Calculated properties

formula, space group, theory, result
LaCrTiO6, P-31c, HSE, calculated direct gap E_g^dir 2.00 eV
C4H8N16O2, P-1, HSE, calculated bandgap energy 2.47 eV
As2IrLa2O2Zr, #115, r²SCAN, total DOS at the Fermi energy calculated with SOC 0.19 per eV per atom
dimolybdenum nitride, #194, r²SCAN, "bare Drude plasma energy 5.35 eV; minimum principal-axis bare plasma energy ħω_p,min 5.18 eV; lowest bulk plasmon energy 12.49 eV; percentage of solar radiation absorbed by an opaque slab 46 %; luminous transmittance T_lum for a 10 nm thin film 22 %; hyperbolic bandwidth 0.00 eV"